r2SCAN predicts that a silicon substitutional on oxygen in monoclinic gallium(III) oxide (3-fold O site (2 tetrahedral Ga neighbors), q = 0, off-site Si configuration) has a displacement of Si from the lattice site of 0.66 Å.